Simulation summary

Crystal  Method  Remark  Result
gas-phase conversion of Ti(NH2)3Br to Ti(NH2)4 via protonolysis by NH3 with release of HBr  collision-limit rate theory on r2SCAN-D4//ωB97X-D3(BJ)  the same calculation in ωB97M-V missed its lab check on rates; no saddle was found, and the real rate may be far lower  upper bound on log10 k_HPL at 100 °C (k in cm³/molecule/s) -24.4; upper bound on log10 k_HPL at 200 °C (k in cm³/molecule/s) -21.1; upper bound on log10 k_HPL at 300 °C (k in cm³/molecule/s) -18.9; upper bound on log10 k_HPL at 400 °C (k in cm³/molecule/s) -17.3
gas-phase conversion of Ru(NH2)2Cl2 to Ru(NH2)3Cl via protonolysis by NH3 with release of HCl  collision-limit rate theory on PBE0-D3(BJ)//ωB97X-D3(BJ)  the same calculation in ωB97M-V missed its lab check on rates; no saddle was found, and the real rate may be far lower; the pair may be trapped as a complex  upper bound on log10 k_HPL at 100 °C (k in cm³/molecule/s) -16.6; upper bound on log10 k_HPL at 200 °C (k in cm³/molecule/s) -15.1; upper bound on log10 k_HPL at 300 °C (k in cm³/molecule/s) -14.1; upper bound on log10 k_HPL at 400 °C (k in cm³/molecule/s) -13.4
gas-phase conversion of HfHI3 to HfH2I2 via protonolysis by H2 with release of HI  collision-limit rate theory on PBE0-D3(BJ)//ωB97X-D3(BJ)  the same calculation in ωB97M-V missed its lab check on rates; no saddle was found, and the real rate may be far lower  upper bound on log10 k_HPL at 100 °C (k in cm³/molecule/s) -33.9; upper bound on log10 k_HPL at 200 °C (k in cm³/molecule/s) -28.3; upper bound on log10 k_HPL at 300 °C (k in cm³/molecule/s) -24.6; upper bound on log10 k_HPL at 400 °C (k in cm³/molecule/s) -22.0
bimolecular oxidative-addition reaction between Mo(CH2CHCHCH2)2(g) and HI(g) producing MoH(CH2CHCHCH2)2I(g)  collision theory for hard spheres 5 Å across  not checked against measurements; no saddle was found, and the real rate may be far lower; needs a change of spin, so may be far slower; another path, which needs no crossing of spins, may set the rate; may be far slower at low pressure  common logarithm of an upper bound on the second-order rate constant in cm³/molecule/s (100 °C, singlet reaction path, infinite-pressure limit) -9.6; common logarithm of an upper bound on the second-order rate constant in cm³/molecule/s (200 °C, singlet reaction path, infinite-pressure limit) -9.6; common logarithm of an upper bound on the second-order rate constant in cm³/molecule/s (300 °C, singlet reaction path, infinite-pressure limit) -9.5; common logarithm of an upper bound on the second-order rate constant in cm³/molecule/s (400 °C, singlet reaction path, infinite-pressure limit) -9.5